Computed values

Crystal, Symmetry, System, measured, Method, Result
cubic LiZrRuAs, F4̄3m, -, -, vdW-DF-cx, formation enthalpy -0.60 eV/atom
cubic Mg₂AgSb, Fm3̄m, -, -, DFT-PBEsol, formation enthalpy -0.15 eV/atom
L12 Pd₃Sn, Pm3̄m, +3% isotropic strain within the (110) plane, -, vdW-DF3-opt1, wavenumber of the lowest-lying optical phonon at the Brillouin zone centre (negative if imaginary) 92.46 1/cm
orthorhombic dizinc titanate, Pbam, -, "Zn2TiO4 (spinel, Fd-3m): density 5.12 g/cm³", DFT-r2SCAN, volumetric mass density 5.391 g/cm3; mean nearest-neighbor separation 1.920 Å; unit-cell parameter a 5.177 Å; b 9.326 Å; c-axis lattice parameter 3.096 Å; mean Ti-site bond distance (CN = 6) 1.986 Å
CsMg4PAs2, P4/mmm, -1% biaxial strain in the (100) plane, -, DD-PBE0, computed direct band gap 2.120 eV
tetragonal MgMoAu₂, P4/mmm, -, -, DFT-r2SCAN, formation enthalpy -0.08 eV/atom
monoclinic K₂CaCd₂Te₄, C2/m, -, -, DFT (LDA), formation enthalpy -0.97 eV/atom
trigonal PbRu₂O₆, P3̄1m, fixed PbMn₂O₆ cell, -, DFT (LDA), density of states within about 0.2 eV of the Fermi energy 0.640 states/eV per atom